Formula; System; Theory; Remark; Result
clean Si(001)-2×1, calculated in a cell of four dimers; reaction PH3(g) → PH2* + H* (dissociative adsorption) at the two atoms of one dimer (bare Si and bare Si), 1.18 nm² cell; transition-state theory on HSE06-D3(BJ)//r²SCAN+rVV10; r2SCAN+rVV10 missed its lab check on barriers; "log₁₀ of the first-order rate constant for reaction from the adsorbed state, in s⁻¹, at 400 °C 7.2; log₁₀ of the first-order rate constant for reaction from the adsorbed state, in s⁻¹, at 600 °C 8.5; log₁₀ of the first-order rate constant for reaction from the adsorbed state, in s⁻¹, at 800 °C 9.2; log₁₀ of the first-order rate constant for reaction from the adsorbed state, in s⁻¹, at 1000 °C 9.8"
bare α-quartz SiO2(0001), closed by siloxane bridges; reaction BCl3 → BCl2* + Cl* (dissociative adsorption), 1.44 nm² cell; transition-state theory on HSE06-D3(BJ)//r²SCAN+rVV10 with a CCSD(T) cluster correction; "r2SCAN+rVV10 missed its lab check on barriers; may be largely strain"; "log10 of the first-order rate constant in s⁻¹ for barrier crossing from the adsorbed state at 300 °C -19.8; log10 of the first-order rate constant in s⁻¹ for barrier crossing from the adsorbed state at 400 °C -15.2"
Si0.5Ge0.5(100)(2×1) with one H per dimer atom; etch step (*Ge)2(*SiH)GeF + HF(g) + H2O(g) → (*Ge)(*SiH)GeF2 + *GeH + H2O(g) (HF breaking the Ge-Ge back bond, with H2O as the proton's relay), 1.22 nm^2 surface supercell; transition-state theory on RPBE//r²SCAN+rVV10; "r2SCAN+rVV10 missed its lab check on barriers; one random arrangement of the alloy"; "log10 of the first-order rate constant in s⁻¹ for reaction of the adsorbed reactant at 25 °C -16.5; log10 of the first-order rate constant in s⁻¹ for reaction of the adsorbed reactant at 250 °C -4.4; log10 of the first-order rate constant in s⁻¹ for reaction of the adsorbed reactant at 600 °C 2.0"